crystal; space group; method; remark; result; expt.
LuMoN3; R3c; r2SCAN+rVV10; -; magnetic moment 0.00 μ_B/atom; -
Pd3Rb8Sb8; C2/m; r2SCAN+rVV10; -; computed E_g^dir 0.80 eV; -
O4RbScTi; P21/m; Slack's formula on r2SCAN+rVV10's elastic constants; -; lattice thermal conductivity estimated with the Slack equation at 300 K 2.7 W/(m K); -
FeNiSi2; P21; r2SCAN meta-GGA; -; "maximum local moment m_max 0.50 μB; J_s 0.00 T; absolute value of the spin polarization at E_F 0.0 %; ferromagnetic stabilization energy relative to the lowest competing magnetic order -1.7 meV per magnetic atom"; -
CdF6Mg2; R-3; r2SCAN+rVV10; -; formation enthalpy -3.26 eV atom⁻¹; -
O9Sm4Sr3; C2/m; r2SCAN meta-GGA; 4f levels left out; computed E_g^dir 3.44 eV; -
C2O6RbTi; R-3m; r2SCAN+rVV10; -; "maximum local moment m_max 0.68 μB; J_s 0.00 T; ferromagnetic stabilization energy relative to the lowest competing magnetic order -4 meV per magnetic atom"; -
Br3Hf2I; Cm; HSE06 hybrid DFT; -; computed E_g 1.20 eV; -
rock-salt EuSe; Fm-3m; r2SCAN+rVV10; -; formation enthalpy -2.35 eV atom⁻¹; formation enthalpy -392.5 kJ/mol, or -2.034 eV/atom
Ag2CaZrO4; C2/m; DFT (PBE); -; atomic volume 15.9 Å³/atom; -
BrLa; Fm-3m; DFT (PBE); -; atomic volume 28.7 Å³/atom; -
Cu2S3Si; Cmc21; the RPA on the volume (on PBEsol's orbitals); -; equilibrium volume V_0 within the random phase approximation (RPA) 17.65 Å³/atom; -